{"formula": "tetragonal zinc aluminum indium selenide (ZnAlInSe4)", "sg": "I-4, no. 82", "xc": "LDA", "C33 [GPa]": 62.64, "C44 [GPa]": 30.09, "highest Γ-point phonon frequency of the simulation cell [cm⁻¹]": 366.7, "mixing energy relative to ZnIn2Se4 and ZnAl2Se4 in the I-4 structure [meV atom⁻¹]": 0.346, "Poisson's ratio νH in the Hill approximation": 0.269, "longitudinal wave velocity of the polycrystalline aggregate [km s⁻¹]": 3.852}
{"formula": "In7As6Sb", "sg": "I-4m2", "xc": "PBEsol", "C33 [GPa]": 73.14, "C44 [GPa]": 32.78, "Poisson's ratio νH in the Hill approximation": 0.299, "empirical-model Hv [GPa]": 3.745}
{"formula": "hexagonal niobium molybdenum boride (NbMoB4)", "sg": "P6/mmm, no. 191", "xc": "PBEsol", "C33 [GPa]": 458.7, "C44 [GPa]": 191.9}
{"formula": "hexagonal TiMoCS", "sg": "P-6m2, no. 187", "xc": "PBE", "C33 [GPa]": 328.4, "C44 [GPa]": 72.98}
{"formula": "Ta2NbC3", "sg": "P-3m1", "xc": "PBEsol", "C33 [GPa]": 570.9, "C44 [GPa]": 266.2}
{"formula": "trigonal ordered SbCl1.5I1.5", "sg": "P31m, no. 157", "xc": "PBE+D3(BJ)", "C33 [GPa]": 15.19, "C44 [GPa]": 3.25, "Poisson's ratio νH in the Hill approximation": 0.268}
{"formula": "rhombohedral yttrium scandium aluminum nitride (Y2ScAlN4)", "sg": "R3m, no. 160", "xc": "PBE", "C33 [GPa]": 379.2, "C44 [GPa]": 110.3}
{"formula": "trigonal tin lead iodide (Sn3PbI8)", "sg": "P-3m1, no. 164", "xc": "PBE+D3(BJ)", "C33 [GPa]": 19.06, "C44 [GPa]": 6.99, "highest Γ-point phonon frequency of the simulation cell [cm⁻¹]": 134.8, "mixing energy relative to PbI2 and SnI2 in the P-3m1 structure [meV atom⁻¹]": 0.299, "Poisson's ratio νH in the Hill approximation": 0.279}
{"formula": "rhombohedral aluminum indium gallium oxide (AlIn2GaO6)", "sg": "R3, no. 146", "xc": "PBE", "C33 [GPa]": 230.8, "C44 [GPa]": 67.80, "highest Γ-point phonon frequency of the simulation cell [cm⁻¹]": 629.3, "mixing energy relative to AlGa3O6 and AlIn3O6 in the R3 structure [meV atom⁻¹]": 11.14, "Poisson's ratio νH in the Hill approximation": 0.290, "longitudinal wave velocity of the polycrystalline aggregate [km s⁻¹]": 6.494}
{"formula": "hexagonal ordered Ta0.5Nb0.5C", "sg": "P-6m2, no. 187", "xc": "PBE", "C33 [GPa]": 706.1, "C44 [GPa]": 57.42, "Poisson's ratio νH in the Hill approximation": 0.317}
{"formula": "ZrTi4N5", "sg": "R-3m", "xc": "PBEsol", "C33 [GPa]": 504.8, "C44 [GPa]": 218.1, "Poisson's ratio νH in the Hill approximation": 0.232}
{"formula": "trigonal nickel cobalt germanide (NiCo2Ge2)", "sg": "P3m1, no. 156", "xc": "LDA", "C33 [GPa]": 400.6, "C44 [GPa]": 60.46}